First-principles data

compound	space group	system	method	total magnetic moment per atom [Bohr magnetons per atom]
B₂BaMn₂O₇	No. 1	-	PBE+U	0.67
AgTiCo6C2	P4/mmm	on the lattice of MgTiCo6C2	PBE	0.14